First-principles data

Within HSE06 hybrid DFT, ScSbSe₃ in P6₃/m, no. 176 (carriers: electrons) is found to have an electron mass in HSE06, in the lightest direction of 0.31 mₑ, an electron mass in HSE06, in the heaviest direction of 8.79 mₑ, an assured density-of-states mass of the electrons in HSE06 of 1.98 mₑ, a complexity factor of the electrons in HSE06 of 5.1, an assured complexity factor of the electrons in HSE06 of 3 and a least vertical distance from the electrons' band to the next, near its edge, in HSE06 of 0.01 eV.

Sr₄Sb₂Se in I-42d, no. 122 (carriers: both) was studied in HSE06 hybrid DFT, where its electron mass in HSE06, in the lightest direction equals 0.16 mₑ, its electron mass in HSE06, in the heaviest direction equals 0.83 mₑ, its density-of-states mass of the electrons in HSE06 equals 0.39 mₑ, its assured density-of-states mass of the electrons in HSE06 equals 0.39 mₑ, its complexity factor of the electrons in HSE06 equals 1.1 and its assured complexity factor of the electrons in HSE06 equals 1.1.

Within HSE06 hybrid DFT, BaIn2Se2 in R-3m (carriers: both) is found to have an electron mass in HSE06, in the lightest direction of 0.36 mₑ, an electron mass in HSE06, in the heaviest direction of 0.77 mₑ, an assured density-of-states mass of the electrons in HSE06 of 1.65 mₑ, a complexity factor of the electrons in HSE06 of 7.3, an assured complexity factor of the electrons in HSE06 of 7.3 and a least vertical distance from the electrons' band to the next, near its edge, in HSE06 of 0.66 eV.

Within HSE06 hybrid DFT, MgGa2O4 in Pnma (carriers: electrons) is found to have an electron mass in HSE06, in the lightest direction of 0.29 mₑ, an electron mass in HSE06, in the heaviest direction of 0.30 mₑ, a density-of-states mass of the electrons in HSE06 of 0.29 mₑ, an assured density-of-states mass of the electrons in HSE06 of 0.29 mₑ, a complexity factor of the electrons in HSE06 of 1 and an assured complexity factor of the electrons in HSE06 of 1.

Within HSE06 hybrid DFT, SnZnO₂ in Pca2₁, no. 29 (carriers: electrons) is found to have an electron mass in HSE06, in the lightest direction of 0.57 mₑ, an electron mass in HSE06, in the heaviest direction of 1.49 mₑ, an assured density-of-states mass of the electrons in HSE06 of 0.73 mₑ, a complexity factor of the electrons in HSE06 of 2.9, an assured complexity factor of the electrons in HSE06 of 1.1 and a least vertical distance from the electrons' band to the next, near its edge, in HSE06 of 0.06 eV.

Within HSE06 hybrid DFT, As₂Se₃ in C2, no. 5 (carriers: electrons) is found to have an electron mass in HSE06, in the lightest direction of 0.22 mₑ, an electron mass in HSE06, in the heaviest direction of 3.29 mₑ, an assured density-of-states mass of the electrons in HSE06 of 0.77 mₑ, a complexity factor of the electrons in HSE06 of 1.9, an assured complexity factor of the electrons in HSE06 of 1.9 and a least vertical distance from the electrons' band to the next, near its edge, in HSE06 of 0.84 eV.

Within HSE06 hybrid DFT, CdMg₂As₂ in Fdd2, no. 43 (carriers: both) is found to have an electron mass in HSE06, in the lightest direction of 0.09 mₑ, an electron mass in HSE06, in the heaviest direction of 0.11 mₑ, an assured density-of-states mass of the electrons in HSE06 of 0.09 mₑ, a complexity factor of the electrons in HSE06 of 0.9, an assured complexity factor of the electrons in HSE06 of 0.9 and a least vertical distance from the electrons' band to the next, near its edge, in HSE06 of 0.11 eV.

Zr₂Se₅S in Pm, no. 6 (carriers: electrons) was studied in HSE06 hybrid DFT, where its electron mass in HSE06, in the lightest direction equals 0.12 mₑ, its electron mass in HSE06, in the heaviest direction equals 4.29 mₑ, its assured density-of-states mass of the electrons in HSE06 equals 1.06 mₑ, its complexity factor of the electrons in HSE06 equals 5.4, its assured complexity factor of the electrons in HSE06 equals 5.4 and its least vertical distance from the electrons' band to the next, near its edge, in HSE06 equals 0.20 eV.

MgCdZn2Te4 in R3m (carriers: both) was studied in HSE06 hybrid DFT, where its electron mass in HSE06, in the lightest direction equals 0.12 mₑ, its electron mass in HSE06, in the heaviest direction equals 0.17 mₑ, its assured density-of-states mass of the electrons in HSE06 equals 0.13 mₑ, its complexity factor of the electrons in HSE06 equals 0.9, its assured complexity factor of the electrons in HSE06 equals 0.9 and its least vertical distance from the electrons' band to the next, near its edge, in HSE06 equals 0.60 eV.

Be₄Hg₃Te₇ in C2, no. 5 (carriers: both) was studied in HSE06 hybrid DFT, where its electron mass in HSE06, in the lightest direction equals 0.28 mₑ, its electron mass in HSE06, in the heaviest direction equals 1.91 mₑ, its density-of-states mass of the electrons in HSE06 equals 0.95 mₑ, its assured density-of-states mass of the electrons in HSE06 equals 0.32 mₑ, its complexity factor of the electrons in HSE06 equals 3.4 and its assured complexity factor of the electrons in HSE06 equals 0.9.

Within HSE06 hybrid DFT, GeICl in Pnma (carriers: electrons) is found to have an electron mass in HSE06, in the lightest direction of 0.22 mₑ, an electron mass in HSE06, in the heaviest direction of 6.56 mₑ, an assured density-of-states mass of the electrons in HSE06 of 1.73 mₑ, a complexity factor of the electrons in HSE06 of 6.9, an assured complexity factor of the electrons in HSE06 of 6.8 and a least vertical distance from the electrons' band to the next, near its edge, in HSE06 of 0.00 eV.

PbCa₂S₃ in Cmcm, no. 63 (carriers: both) was studied in HSE06 hybrid DFT, where its electron mass in HSE06, in the lightest direction equals 0.12 mₑ, its density-of-states mass of the electrons in HSE06 equals 1.00 mₑ, its assured density-of-states mass of the electrons in HSE06 equals 1.00 mₑ, its complexity factor of the electrons in HSE06 equals 12.0, its assured complexity factor of the electrons in HSE06 equals 12.0 and its least vertical distance from the electrons' band to the next, near its edge, in HSE06 equals 0.00 eV.

BeTe in P6₃mc, no. 186 was studied in HSE06 hybrid DFT, where its electron mass in HSE06, in the lightest direction equals 0.32 mₑ, its electron mass in HSE06, in the heaviest direction equals 1.75 mₑ, its least vertical distance from the electrons' band to the next, near its edge, in HSE06 equals 0.00 eV, its assured density-of-states mass of the electrons in HSE06 equals 2.42 mₑ and its least vertical distance from the electrons' band to the next, near its edge, in HSE06, up to 5 eV equals 0.00 eV.

Within HSE06 hybrid DFT, GeSi₁₁C₁₂ in P-4m2, no. 115 (carriers: electrons) is found to have an electron mass in HSE06, in the lightest direction of 0.25 mₑ, an electron mass in HSE06, in the heaviest direction of 0.98 mₑ, an assured density-of-states mass of the electrons in HSE06 of 0.43 mₑ, a complexity factor of the electrons in HSE06 of 1.9, an assured complexity factor of the electrons in HSE06 of 1.4 and a least vertical distance from the electrons' band to the next, near its edge, in HSE06 of 0.00 eV.

Within HSE06 hybrid DFT, defect chalcopyrite Al₂HgTe₄ (carriers: both) is found to have an electron mass in HSE06, in the lightest direction of 0.22 mₑ, an electron mass in HSE06, in the heaviest direction of 0.37 mₑ, a density-of-states mass of the electrons in HSE06 of 0.46 mₑ, an assured density-of-states mass of the electrons in HSE06 of 0.23 mₑ, a complexity factor of the electrons in HSE06 of 2.4 and an assured complexity factor of the electrons in HSE06 of 1.

Within HSE06 hybrid DFT, NaSbSe2 in P3112 (carriers: both) is found to have an electron mass in HSE06, in the lightest direction of 0.28 mₑ, an electron mass in HSE06, in the heaviest direction of 0.43 mₑ, an assured density-of-states mass of the electrons in HSE06 of 0.58 mₑ, a complexity factor of the electrons in HSE06 of 3.2, an assured complexity factor of the electrons in HSE06 of 1.6 and a least vertical distance from the electrons' band to the next, near its edge, in HSE06 of 0.03 eV.

SnHfGeS₄ in Pnma, no. 62 (carriers: electrons) was studied in HSE06 hybrid DFT, where its electron mass in HSE06, in the lightest direction equals 0.24 mₑ, its electron mass in HSE06, in the heaviest direction equals 12.14 mₑ, its assured density-of-states mass of the electrons in HSE06 equals 1.70 mₑ, its complexity factor of the electrons in HSE06 equals 9.9, its assured complexity factor of the electrons in HSE06 equals 3.9 and its least vertical distance from the electrons' band to the next, near its edge, in HSE06 equals 0.00 eV.

Ga₃CuP₂S₂ in Pm, no. 6 (carriers: electrons) was studied in HSE06 hybrid DFT, where its electron mass in HSE06, in the lightest direction equals 0.19 mₑ, its electron mass in HSE06, in the heaviest direction equals 0.30 mₑ, its assured density-of-states mass of the electrons in HSE06 equals 0.22 mₑ, its complexity factor of the electrons in HSE06 equals 1, its assured complexity factor of the electrons in HSE06 equals 1 and its least vertical distance from the electrons' band to the next, near its edge, in HSE06 equals 0.96 eV.

Tl2CoMnO6 in P21/c (carriers: electrons) was studied in HSE06 hybrid DFT (remark: without spin-orbit coupling), where its electron mass in HSE06, in the lightest direction equals 0.29 mₑ, its electron mass in HSE06, in the heaviest direction equals 0.31 mₑ, its density-of-states mass of the electrons in HSE06 equals 0.19 mₑ, its assured density-of-states mass of the electrons in HSE06 equals 0.19 mₑ, its complexity factor of the electrons in HSE06 equals 0.5 and its assured complexity factor of the electrons in HSE06 equals 0.5.

ZnGaO₄B in Pnma, no. 62 (carriers: electrons) was studied in HSE06 hybrid DFT, where its electron mass in HSE06, in the lightest direction equals 0.34 mₑ, its electron mass in HSE06, in the heaviest direction equals 0.40 mₑ, its density-of-states mass of the electrons in HSE06 equals 0.37 mₑ, its assured density-of-states mass of the electrons in HSE06 equals 0.37 mₑ, its complexity factor of the electrons in HSE06 equals 1 and its assured complexity factor of the electrons in HSE06 equals 1.

CdMg₃Ba₂As₄ in C222, no. 21 (carriers: both) was studied in HSE06 hybrid DFT, where its electron mass in HSE06, in the lightest direction equals 0.32 mₑ, its electron mass in HSE06, in the heaviest direction equals 1.34 mₑ, its assured density-of-states mass of the electrons in HSE06 equals 0.65 mₑ, its complexity factor of the electrons in HSE06 equals 1.9, its assured complexity factor of the electrons in HSE06 equals 1.9 and its least vertical distance from the electrons' band to the next, near its edge, in HSE06 equals 0.03 eV.

ilmenite-type TiZnO₃ in R-3, no. 148 (carriers: electrons) was studied in HSE06 hybrid DFT, where its electron mass in HSE06, in the lightest direction equals 2.53 mₑ, its electron mass in HSE06, in the heaviest direction equals 5.16 mₑ, its assured density-of-states mass of the electrons in HSE06 equals 9.70 mₑ, its complexity factor of the electrons in HSE06 equals 7.8, its assured complexity factor of the electrons in HSE06 equals 7.8 and its least vertical distance from the electrons' band to the next, near its edge, in HSE06 equals 0.11 eV.

Within HSE06 hybrid DFT, Sn₂Lu₆NaN₉ in P-31m, no. 162 (carriers: electrons) is found to have an electron mass in HSE06, in the lightest direction of 0.37 mₑ, an electron mass in HSE06, in the heaviest direction of 0.40 mₑ, an assured density-of-states mass of the electrons in HSE06 of 0.96 mₑ, a complexity factor of the electrons in HSE06 of 3.9, an assured complexity factor of the electrons in HSE06 of 3.9 and a least vertical distance from the electrons' band to the next, near its edge, in HSE06 of 1.27 eV.

SnHfS₃ in Pnma, no. 62 (carriers: electrons) was studied in HSE06 hybrid DFT, where its electron mass in HSE06, in the lightest direction equals 0.24 mₑ, its electron mass in HSE06, in the heaviest direction equals 5.73 mₑ, its assured density-of-states mass of the electrons in HSE06 equals 1.70 mₑ, its complexity factor of the electrons in HSE06 equals 4.1, its assured complexity factor of the electrons in HSE06 equals 4.1 and its least vertical distance from the electrons' band to the next, near its edge, in HSE06 equals 0.00 eV.

Within HSE06 hybrid DFT, InGeSe in R-3m, no. 166 (carriers: both) is found to have an electron mass in HSE06, in the lightest direction of 0.08 mₑ, an electron mass in HSE06, in the heaviest direction of 0.08 mₑ, an assured density-of-states mass of the electrons in HSE06 of 0.08 mₑ, a complexity factor of the electrons in HSE06 of 0.9, an assured complexity factor of the electrons in HSE06 of 0.9 and a least vertical distance from the electrons' band to the next, near its edge, in HSE06 of 0.87 eV.

Bi₂Pb₁₂Se₁₅ in I4/m, no. 87 (carriers: electrons) was studied in HSE06 hybrid DFT, where its electron mass in HSE06, in the lightest direction equals 0.11 mₑ, its electron mass in HSE06, in the heaviest direction equals 0.38 mₑ, its assured density-of-states mass of the electrons in HSE06 equals 0.55 mₑ, its complexity factor of the electrons in HSE06 equals 7.1, its assured complexity factor of the electrons in HSE06 equals 7.1 and its least vertical distance from the electrons' band to the next, near its edge, in HSE06 equals 0.54 eV.

Within HSE06 hybrid DFT, MgAg₂Te₂ in Fdd2, no. 43 (carriers: both) is found to have an electron mass in HSE06, in the lightest direction of 0.13 mₑ, an electron mass in HSE06, in the heaviest direction of 0.13 mₑ, an assured density-of-states mass of the electrons in HSE06 of 0.12 mₑ, a complexity factor of the electrons in HSE06 of 0.9, an assured complexity factor of the electrons in HSE06 of 0.9 and a least vertical distance from the electrons' band to the next, near its edge, in HSE06 of 0.31 eV.

In2GeSe in I-42d (carriers: electrons) was studied in HSE06 hybrid DFT, where its electron mass in HSE06, in the lightest direction equals 0.03 mₑ, its electron mass in HSE06, in the heaviest direction equals 0.03 mₑ, its assured density-of-states mass of the electrons in HSE06 equals 0.03 mₑ, its complexity factor of the electrons in HSE06 equals 0.8, its assured complexity factor of the electrons in HSE06 equals 0.8 and its least vertical distance from the electrons' band to the next, near its edge, in HSE06 equals 1.66 eV.